1. zinc-blende SiC, Ga_Si, 3C polytype, charge 0, spin 1/2, about C3v symmetry: DD-PBE0 on HSE06 geometries total carbon spin population 0.91 electrons, total gallium spin population 0.04 electrons, total silicon spin population 0.05 electrons